DFT results

Crystal	Space group	Functional	Softest optical mode frequency at q = 0 (negative if unstable) [cm-1]
monoclinic Cu2HgSnSe3Te	Cm	GGA-PBEsol	35.29